Computed values

* gas-phase ion-pair formation e⁻ + AlMe2(acac) → AlMe(acac)⁺ + CH3⁻ + e⁻, acac: acetylacetonato: ωB97M-V//ωB97X-D3(BJ) (remark: not checked against measurements) minimum energy thermochemically required for the reaction at 0 K 8.57 eV
* HfO₂ on (0001) GaN, N atom (bonded to 4 Ga at 1.92 to 1.96 Å; 1.6 Å into the GaN from the interface at the Ga face (0001) of GaN) in a stack: r²SCAN ΔSCF on HSE06 geometries (remark: atoms' shifts narrowly missed their lab check; one small model of the interface) N 1s binding energy shift relative to the average inside the GaN layer 0.09 eV
* non-crystalline In-Zn oxide of metal composition In:Zn = 1:3, Zn atom (bonded to 5 O; 3.44 Å from the defect) at an O vacancy holding one H (charge +1; as H on metal; the missing O was bonded to 1 In and 3 Zn; nearest metals In at 1.9 Å, Zn at 2.0 Å, Zn at 2.0 Å, Zn at 2.3 Å and Zn at 3.4 Å): r²SCAN (remark: not checked against measurements; a learned potential made the glass; includes a lasting rearrangement of the glass; without the cell's charged background, about 0.2 eV higher per unit of positive charge; with the core hole its sign may differ) Zn 1s BE shift (initial state only) vs. mean Zn BE of the defect-free film -0.06 eV, initial-state ΔBE(Zn 1s) vs. the same atom without the defect 0.03 eV
* polar orthorhombic (Pca21) Hf0.5Zr0.5O2, (111) film at -2% biaxial strain, one quasi-random Hf16Zr16O64 cell, uniform polarization reversal with oxygen crossing the cation planes, through Pbcm: r²SCAN+rVV10 V/N_cation at the transition state 32.14 Å³, computed band gap (at the transition state) 4.70 eV
* non-crystalline In-Zn oxide of metal composition In:Zn = 1:1, O atom (bonded to 3 In and 1 Zn; 3.32 Å from the defect) at an O vacancy holding one H (charge +1; as H on metal; the missing O was bonded to 1 In and 3 Zn; nearest metals Zn at 1.9 Å, Zn at 2.0 Å, Zn at 2.2 Å, In at 2.4 Å and Zn at 3.0 Å): HSE06 on r²SCAN geometries (remark: such values missed their lab check; a learned potential made the glass) ¹⁷O NMR quadrupolar coupling parameter C_Q -2.10 MHz
* vapor-phase ligand metathesis of Ta(CH₃)₃Cl₂ with AlH₃ giving TaH(CH₃)₂Cl₂ and AlH₂(CH₃): PBE0-D3(BJ)//ωB97X-D3(BJ) (remark: not checked against measurements) enthalpy of reaction at 298 K -8.4 kJ mol⁻¹
* Si₃₆N₂₂C₂₈H₅₄ model of a-SiCN:H at 39 at% H, one N2 molecule: r²SCAN on r²SCAN+rVV10 geometries (remark: not checked against measurements; the glass is a bond-switching model) binding energy at the deepest site in the host (free gas as zero, negative if bound, median across 5 cells) -0.04 eV
* bare C54-TiSi2(001) versus amorphous SiO2 with 4.1 OH per nm², initial uptake of MoCl5 after the inhibitor pyridine (100 Pa; a full layer wherever it stays), precursor at 10 Pa: transition-state theory on r²SCAN+rVV10 (no better than guessing on published processes) (remark: this method missed its lab check on sticking probabilities; first steps on ideal surfaces, not a film's selectivity; one patch of a glass that a learned potential made; the slab has a lower form; this approach missed its lab check on selectivity; uptake on SiO2 may be too low; uptake on TiSi2(001) is rough) decades of uptake selectivity, TiSi₂(001) over SiO₂, at 250 °C 1.0, decades of uptake selectivity, TiSi₂(001) over SiO₂, at 400 °C 1.8